Compound	Space group	Case	Theory	Remark	Result
ordered Hf0.5Zr0.5O2	Pc	gallium-carbon pair (Ga(Hf)–C(O)), polar orthorhombic phase, Hf and Zr in alternate (001) planes, charge 0, spin 1/2, on the O site with 2 Hf and 1 Zr at a mean 2.11 Å, about C1 symmetry, nucleus: O with 2 Zr at 2.03 to 2.16 Å and 1 Hf at 2.07 Å, 2.7 Å from the atom with the most spin	DFT-HSE06	this charge is never the stable one	isotropic hyperfine parameter a for ¹⁷O -12.3 MHz; anisotropic ¹⁷O hyperfine coupling constant b (A∥ = a + 2b) -4.81 MHz; quadrupolar coupling constant χ of oxygen-17 1.51 MHz; electric field gradient asymmetry parameter 0.29; spin density integrated over the atom's Voronoi cell 0.032 electrons; s-projected spin magnetization within the atom's PAW sphere 0.002 electrons
α-Al2O3	-	niobium substitutional on aluminum, charge -1, spin 3/2, about C3 symmetry, nucleus: O with 4 Al at 1.85 to 2.00 Å, 3.23 Å from the atom with the most spin, mean of 3 alike	DD-PBE0 on HSE06 geometries	-	isotropic hyperfine parameter a for ¹⁷O -1.22 MHz; anisotropic ¹⁷O hyperfine coupling constant b (A∥ = a + 2b) -0.48 MHz; quadrupolar coupling constant χ of oxygen-17 2.27 MHz; spin density integrated over the atom's Voronoi cell 0.013 electrons
monoclinic HfO2	P21/c	Nb on Hf's site next to interstitial H, charge -1, spin 1/2, about C1 symmetry, nucleus: O with 3 Hf at 2.14 to 2.19 Å, 1 Nb at 2.25 Å and 1 H at 2.26 Å, 2.25 Å from the atom with the most spin	DFT-HSE06	-	isotropic hyperfine parameter a for ¹⁷O 2.52 MHz; anisotropic ¹⁷O hyperfine coupling constant b (A∥ = a + 2b) -2.15 MHz; quadrupolar coupling constant χ of oxygen-17 0.90 MHz; electric field gradient asymmetry parameter 0.68; spin density integrated over the atom's Voronoi cell 0.016 electrons; local p-channel spin population (PAW-sphere projection) -0.001 electrons
monoclinic ZrO2	P21/c	indium substitutional on zirconium, charge 0, spin 1/2, about C1 symmetry, nucleus: O with 3 Zr at 2.10 to 2.17 Å and 1 O at 2.33 Å, 2.33 Å from the atom with the most spin	PBEsol on HSE06 geometries	a lower, rearranged state exists	isotropic hyperfine parameter a for ¹⁷O -30.1 MHz; anisotropic ¹⁷O hyperfine coupling constant b (A∥ = a + 2b) -45.7 MHz; quadrupolar coupling constant χ of oxygen-17 -4.50 MHz; spin density integrated over the atom's Voronoi cell 0.298 electrons
α-quartz SiO2	-	sulfur-carbon pair (S(O)–C(Si)), charge +1, spin 1/2, about C1 symmetry, nucleus: O with 2 Si at 1.61 Å, 3.15 Å from the atom with the most spin	DD-PBE0 on HSE06 geometries	-	isotropic hyperfine parameter a for ¹⁷O -3.26 MHz; anisotropic ¹⁷O hyperfine coupling constant b (A∥ = a + 2b) -1.14 MHz; quadrupolar coupling constant χ of oxygen-17 -5.49 MHz; spin density integrated over the atom's Voronoi cell 0.008 electrons
ZrSiO4	I41/amd	nitrogen substitutional on oxygen, charge +2, spin 1/2, about C1 symmetry, nucleus: O with 1 Si at 1.60 Å and 2 Zr at 2.16 to 2.32 Å, 2.8 Å from the atom with the most spin	r²SCAN on HSE06 geometries	a lower, rearranged state exists; in a test radical the isotropic part was over 25% off the all-electron value	isotropic hyperfine parameter a for ¹⁷O -4.99 MHz; anisotropic ¹⁷O hyperfine coupling constant b (A∥ = a + 2b) -5.56 MHz
monoclinic Ga2O3	-	gallium-site vacancy, charge +1, spin 1, on the Ga site with 4 O at a mean 1.84 Å, about C1 symmetry, nucleus: O with 1 O at 1.31 Å and 1 Ga at 2.17 Å, 6.62 Å from the atom with the most spin	DFT-HSE06	a lower, rearranged state exists; the state is in doubt	isotropic hyperfine parameter a for ¹⁷O -26.0 MHz; anisotropic ¹⁷O hyperfine coupling constant b (A∥ = a + 2b) -50.2 MHz; quadrupolar coupling constant χ of oxygen-17 15.9 MHz; electric field gradient asymmetry parameter 0.80; spin density integrated over the atom's Voronoi cell 0.581 electrons; s-projected spin magnetization within the atom's PAW sphere 0.010 electrons
HfSiO4	I41/amd	La on Hf's site next to La on Hf's site, charge 0, spin 1, about C1 symmetry, nucleus: O with 1 Si at 1.60 Å, 1 Hf at 2.11 Å and 1 La at 2.52 Å, 7.0 Å from the atom with the most spin	DFT-HSE06	the defect's images may have set the spin's place	isotropic hyperfine parameter a for ¹⁷O -6.38 MHz; anisotropic ¹⁷O hyperfine coupling constant b (A∥ = a + 2b) -14.9 MHz; quadrupolar coupling constant χ of oxygen-17 3.94 MHz; electric field gradient asymmetry parameter 0.73; spin density integrated over the atom's Voronoi cell 0.174 electrons; s-projected spin magnetization within the atom's PAW sphere 0.003 electrons
MgO	-	lithium-boron pair (Li(Mg)–B(Mg)), charge -1, spin 1/2, about Cs symmetry, nucleus: O with 1 B at 1.51 Å, 4 Mg at 2.07 to 2.33 Å and 1 Li at 2.13 Å, 1.51 Å from the atom with the most spin, mean of 2 alike	DD-PBE0 on HSE06 geometries	-	isotropic hyperfine parameter a for ¹⁷O -59.5 MHz; anisotropic ¹⁷O hyperfine coupling constant b (A∥ = a + 2b) -7.36 MHz; quadrupolar coupling constant χ of oxygen-17 -4.59 MHz; spin density integrated over the atom's Voronoi cell 0.048 electrons
α-quartz GeO2	-	magnesium substitutional on germanium, charge +2, spin 2, about C1 symmetry, nucleus: O with 2 Ge at 1.75 to 1.76 Å, 5.56 Å from the atom with the most spin	PBEsol on HSE06 geometries	a lower, rearranged state exists; the ground state is unsure; another electronic state than HSE06's	isotropic hyperfine parameter a for ¹⁷O -4.02 MHz; anisotropic ¹⁷O hyperfine coupling constant b (A∥ = a + 2b) -2.21 MHz; quadrupolar coupling constant χ of oxygen-17 -6.75 MHz; spin density integrated over the atom's Voronoi cell 0.055 electrons